DFT results

Task: estimate the rev-vdW-DF2 result for the reaction ScI* → Sc* + I* on Al/Sc-terminated Al3Sc(111) precovered with 13.8 Al per nm² (lateral cell area: 1.16 nm²) (remark: the saddle has no imaginary mode on a rigid slab).
Answer: dTS(Sc-I), breaking bond 4.37 Å, net adsorbate charge at the transition state from Bader analysis 0.27 e and zero-point vibrational energy correction to the forward reaction barrier -0.01 eV